DFT results

1. ilmenite-type sodium niobate (R-3, rhombohedral): DFT-PBEsol formation energy -2.6 eV per atom [lab value: NaNbO3 (Pbcm): formation enthalpy = -1315.9 kJ/mol, or -2.7277 eV/atom (298 K)]